DFT results

formula	symmetry	case	theory	calculated smallest direct gap [eV]
Li2AgAsS4(100) surface	I-42m	t_film = 8.3 Å	HSE06	1.973
KScTi2O6(001) surface	C2/c	t_film = 8.8 Å	EV93	3.402
NaAg2AsO4	I-42m	-	HSE06	2.319
CdZn4Se4Te	I-4m2	-	HSE06	1.868